DFT results

| Formula | System | Functional | Remark | Result |
|---|---|---|---|---|
| hydroxylated bixbyite In2O3(111), with 3.4 bridging OH per nm² | C atom (in C9H24HfN3; bonded to 3 H and N; C-N 1.46 Å; one of 2 alike) of the adsorbed product of the step O-H* + Hf(NEtMe)4 → O-Hf(NEtMe)3* + HNEtMe, coverage 0.56 per nm² | PBEsol ΔSCF on r2SCAN+rVV10 geometries | not checked against measurements; the product may have lower forms | change in C 1s binding energy from its value for C bonded to 3 H and one N in tetrakis(ethylmethylamido)hafnium(IV) vapour -0.90 eV |
| hydroxylated monoclinic HfO2 (-111) facet with 2.3 terminal OH and 2.3 μ-OH groups per nm² | C atom (in C8H21HfN2O; bonded to 3 H and C; one of 4 alike) of the adsorbed product of the step O-Hf(NEt2)3* + H2O → O-Hf(NEt2)2(OH)* + HNEt2 (earlier: Hf(NEt2)4 binds at O-H and loses NEt2 as HNEt2), 0.76 nm⁻² coverage | HSE06 ΔSCF on r2SCAN+rVV10 geometries | not checked against measurements; the product may have lower forms | core-level C 1s binding-energy shift (relative to C bonded to 3 H and C in gaseous Hf(NEt2)4) -0.26 eV |